## AlGaO2 (space group Imm2)
RPA@r2SCAN results
remark: doubtful: it includes the strain energy of another functional's geometry
energy of mixing from GaO and AlO in the Immm structure: -50.34 meV/atom